The reaction N-H* + TiF4 → N-TiF3* + HF (first ligand exchange) on TiN(111), with a full layer of NH in the places of the next N (0.93 nm² cell) was studied in r2SCAN+rVV10 (remark: the saddle covers only a later part of the step), where its Bader charge of the reacting Ti atom at the transition state equals 2.30 e and its Bader charge of the reacting F atom at the transition state equals -0.77 e.